orthorhombic NbPt2Al3 in Pmc2_1 / GGA-PBE / volume 15.7 Å³/atom